Compound, Symmetry, Theory, Result
NaZn(OH)3, P4_2bc, r2SCAN, bulk over shear modulus 2.03; longitudinal sound speed 4.71 km/s; transverse sound speed 2.57 km/s; mean sound speed 2.87 km/s; Debye temperature 403 K; minimum lattice thermal conductivity 1.2 W/(m K)
RbDy2CuSe4, Cmcm, r²SCAN+rVV10 shifted to the HSE06 gap, refractive index at 589 nm (along a) 2.77; refractive index at 589 nm (along b) 2.66; refractive index at 589 nm (along c) 2.78